Calculated properties

amorphous SiO2 with 4.1 OH per nm², tetrakis(dimethylamido)hafnium adsorbed on a full inhibitor layer of 2,2,6,6-tetramethyl-3,5-heptanedione (enol) (bound by Hthd + OH* → C11H19O2* + H2O; 1.4 per nm²), 1.45 nm² cell
functional: r2SCAN+rVV10
remark: one patch of a glass that a learned potential made; the reference layer relaxed to a lower form; the slab has a lower form
closest approach of the molecule's Hf to any inhibitor H atom: 3.30 Å
precursor Hf height relative to the top of the undisturbed layer (highest heavy atom): 0.3 Å
adsorbate net charge from Bader analysis: 0.02 e

bare tungsten(110), tetrakis(dimethylamido)hafnium adsorbed on a full inhibitor layer of butanethiol (bound by BuSH → C4H9* + S* + ½ H2; 2.7 per nm²), 1.48 nm² cell
functional: r2SCAN+rVV10
closest approach of the molecule's Hf to any inhibitor H atom: 3.25 Å
precursor Hf height relative to the top of the undisturbed layer (highest heavy atom): 2.2 Å
adsorbate net charge from Bader analysis: 0.01 e

bare copper(111), methoxo(methyl)bis(methylcyclopentadienyl)hafnium adsorbed on a full inhibitor layer of ethanol (bound by EtOH → C2H5O* + ½ H2; 4.7 per nm²), 1.48 nm² cell
functional: r2SCAN+rVV10
closest approach of the molecule's Hf to any inhibitor H atom: 3.26 Å
precursor Hf height relative to the top of the undisturbed layer (highest heavy atom): 3.8 Å
adsorbate net charge from Bader analysis: 0.00 e

bare TiN(100), HfCl4 adsorbed on a full inhibitor layer of butylphosphonic acid (bound by BuPO3H2 → PC4H10O3* + ½ H2; 5.6 per nm²), 1.78 nm² cell
functional: r2SCAN+rVV10
remark: its electronic state is in doubt
closest approach of the molecule's Hf to any inhibitor H atom: 3.08 Å
precursor Hf height relative to the top of the undisturbed layer (highest heavy atom): 3.4 Å
adsorbate net charge from Bader analysis: 0.00 e

bare molybdenum(110), tetrakis(dimethylamido)hafnium adsorbed on a full inhibitor layer of bis(dimethylamino)dimethylsilane (bound by SiMe2(NMe2)2 → SiC6H17N2* + ½ H2; 2.0 per nm²), 1.54 nm² cell
functional: r2SCAN+rVV10
closest approach of the molecule's Hf to any inhibitor H atom: 3.17 Å
precursor Hf height relative to the top of the undisturbed layer (highest heavy atom): 2.5 Å
adsorbate net charge from Bader analysis: 0.01 e

amorphous HfO2 with 6.7 OH/nm², tetrakis(dimethylamido)hafnium adsorbed on a full inhibitor layer of trimethoxy(propyl)silane (bound by Si(nPr)(OMe)3 + H* → SiC5H13O2* + CH4O; 2.5 per nm²), 1.19 nm² cell
functional: r2SCAN+rVV10
remark: one patch of a glass that a learned potential made
closest approach of the molecule's Hf to any inhibitor H atom: 3.48 Å
precursor Hf height relative to the top of the undisturbed layer (highest heavy atom): 2.2 Å
adsorbate net charge from Bader analysis: 0.01 e

Cu2O(100) slab with 5.6 bridge-bonded OH per nm² (native Cu oxide model), HfCl4 adsorbed on a full inhibitor layer of (dimethylamino)trimethylsilane (bound by SiMe3(NMe2) + H* → SiC3H9* + C2H7N; 2.8 per nm²), 1.43 nm² cell
functional: r2SCAN+rVV10
closest approach of the molecule's Hf to any inhibitor H atom: 2.91 Å
precursor Hf height relative to the top of the undisturbed layer (highest heavy atom): 3.5 Å
adsorbate net charge from Bader analysis: 0.00 e

bare ruthenium(0001), (cyclopentadienyl)tris(dimethylamido)hafnium adsorbed on a full inhibitor layer of (dimethylamino)trimethylsilane (bound by SiMe3(NMe2) → SiC5H14N* + ½ H2; 1.9 per nm²), 1.57 nm² cell
functional: r2SCAN+rVV10
closest approach of the molecule's Hf to any inhibitor H atom: 3.16 Å
precursor Hf height relative to the top of the undisturbed layer (highest heavy atom): 2.8 Å
adsorbate net charge from Bader analysis: 0.01 e